Simulation summary

At the DFT-PBE level, ordered Sn₀.₅Si₀.₅C in P4̄m2 (remark: doubtful) shows a birefringence Δn (ne − no) of 0.044.